First-principles data

Crystal  Case  Functional  Remark  Thermochemical threshold energy at 0 K [eV]
gas-phase dissociative ionization e⁻ + Pt(MeCp)HMe2 → PtHMe2 + MeCp⁺ + 2 e⁻  -  r2SCAN-D4//ωB97X-D3(BJ)  not checked against measurements; a ground state's spin is unsure  10.98
gas-phase ion-pair formation e⁻ + MnCp(CO)2(PH3) → Mn(CO)2(PH3)⁺ + Cp⁻ + e⁻  -  r2SCAN-D4//ωB97X-D3(BJ)  not checked against measurements; the double hybrid and the other functionals disagree  9.35
gas-phase dissociative electron attachment e⁻ + MgPhCl → MgCl + Ph⁻  -  B2GP-PLYP-D3(BJ)//ωB97X-D3(BJ)  not checked against measurements  2.05
Cl⁻ loss from gaseous ScCl3(thf) upon electron attachment to leave ScCl2(thf)  thf: tetrahydrofuran  r2SCAN-D4//ωB97X-D3(BJ)  not checked against measurements  1.76